Calculated properties

[PET-OMat-S (machine-learned potential)] Cl6CsRbSn in #216, 1/1 superlattice: formation energy from the elements = -1.7 eV per atom
[MS2] GeSb2Se4, 2D form, parallel-stacked bilayer with Se directly above non-interfacial Se (remark: doubtful): work function φ = 4.5 eV
[PBE+rVV10L] PtSe2, 2D form, two monolayers in the same orientation, selenium above platinum: electron affinity (EA) = 4.6 eV
[PBEsol] Pb2MnSe2Te in P3m1: volume = 27 Å^3/atom
[PBE] AgAsBa in #194: incompressibility = 44 GPa
[LDA] Cu6N2PdRh in #123, 1/1 superlattice (remark: doubtful: it includes the strain energy of another functional's geometry): formation energy from the elements = 0.1 eV per atom
[LDA] B2 BrCs: CBM effective mass = 0.29 m_e
[LDA] Ge2W in #139: c33 = 408.9 GPa, c44 = 158.2 GPa, Poisson's ratio (Hill) = 0.198, longitudinal sound speed in the polycrystalline material = 5.675 km s⁻¹, isotropic aggregate VS = 3.482 km s⁻¹, Debye temperature derived from elastic moduli = 468.0 K